Computed values

Formula; Symmetry; System; Method; Remark; Result
cubic Ir7Hg; Fm-3m; -1.5% biaxial strain in the (111) plane, other dimensions held; MS2; -; "density of states N(E) averaged over approximately EF ± 0.2 eV 0.957 states/eV per atom; E_strain 18.20 meV/atom; mean biaxial stress (tension positive) -13.81 GPa"
trigonal HfSnPtTe6; P3m1; -; r2SCAN+rVV10; -; density of states N(E) averaged over approximately EF ± 0.2 eV 0.279 states/eV per atom
orthorhombic Ca2MgRu2; Immm; -; DFT-PBEsol; -; "density of states N(E) averaged over approximately EF ± 0.2 eV 0.354 states/eV per atom; arithmetic mean of the Voigt and Reuss shear moduli 31.77 GPa; polycrystalline Young's modulus (Hill) 83.63 GPa; ν_VRH 0.316; polycrystalline longitudinal elastic wave velocity vl 4.976 km s⁻¹; transverse sound velocity vt of the polycrystalline aggregate 2.579 km s⁻¹"
cubic TiIr5; F-43m; on the lattice of TiCo5; hybrid DFT (HSE06); -; density of states N(E) averaged over approximately EF ± 0.2 eV 0.578 states/eV per atom
monoclinic Y2Cr2C3; C2/m; +1% biaxial strain in the (001) plane; DFT (LDA); -; density of states N(E) averaged over approximately EF ± 0.2 eV 0.679 states/eV per atom
monoclinic Hf2CoGe; P2_1/m; -; AM05; -; density of states N(E) averaged over approximately EF ± 0.2 eV 0.930 states/eV per atom
tetragonal RhPt8; I4/mmm; +1.5% uniaxial strain along [001], other dimensions held; DFT-PBEsol; -; "density of states N(E) averaged over approximately EF ± 0.2 eV 1.883 states/eV per atom; E_strain 3.945 meV/atom; applied uniaxial stress (σ > 0 for tension) 5.324 GPa"
monoclinic FeIr4Ni2Pd; Pm; -; DFT (LDA); -; "density of states N(E) averaged over approximately EF ± 0.2 eV 1.476 states/eV per atom; spin polarization near EF -4.94 %; largest local magnetic moment (spin contribution) 2.500 μ_B"
cubic perovskite BaFeO3; -; +2.4% uniaxial strain along [111]; optPBE-vdW; -; "density of states N(E) averaged over approximately EF ± 0.2 eV 0.252 states/eV per atom; spin polarization near EF -19.61 %; largest local magnetic moment (spin contribution) 2.872 μ_B; E_strain 5.519 meV/atom; applied uniaxial stress (σ > 0 for tension) 5.969 GPa"
rhombohedral InAl4N2As3; R3m; -; DFT (LDA); -; density of states N(E) averaged over approximately EF ± 0.2 eV 0.097 states/eV per atom
orthorhombic Ni2PtAl3; Cmmm; on the lattice of Ru2PtAl3; DFT (r2SCAN); -; density of states N(E) averaged over approximately EF ± 0.2 eV 0.403 states/eV per atom
cubic Ca8Co; Fm-3m; +0.75% uniaxial strain along [110]; DFT-PBEsol; doubtful; density of states N(E) averaged over approximately EF ± 0.2 eV 0.783 states/eV per atom
trigonal Ag4CuIn3; P3m1; +1.6% biaxial strain in the (11-20) plane; optB88-vdW; -; density of states N(E) averaged over approximately EF ± 0.2 eV 0.292 states/eV per atom
hexagonal manganese metal (Mn); P6_3/mmc; -; DFT (LDA); -; "density of states N(E) averaged over approximately EF ± 0.2 eV 1.196 states/eV per atom; average Fermi velocity 3.025 10⁵ m/s"
cubic TiCo4Ir; F-43m; -; vdW-DF-C09; -; "density of states N(E) averaged over approximately EF ± 0.2 eV 1.316 states/eV per atom; spin polarization near EF -59.22 %; largest local magnetic moment (spin contribution) 1.416 μ_B"
B2 ruthenium monoaluminide; -; -; r2SCAN-L; -; "density of states N(E) averaged over approximately EF ± 0.2 eV 0.801 states/eV per atom; average Fermi velocity 5.483 10⁵ m/s"